First-principles data

formula; symmetry; system; functional; remark; isotropic part of the ²⁵Mg hyperfine tensor [MHz]; b(²⁵Mg) = (A∥ − a)/2 [MHz]
MgO; Fm-3m; N on O's site next to Na on Mg's site, charge +1, spin 1/2, about Cs symmetry, nucleus: Mg with 5 O at 1.92 to 2.17 Å and 1 N at 1.96 Å, 1.96 Å from the atom with the most spin; DD-PBE0 on HSE06 geometries; "this charge is never the stable one; the isotropic part lacks core polarization"; 2.57; -0.30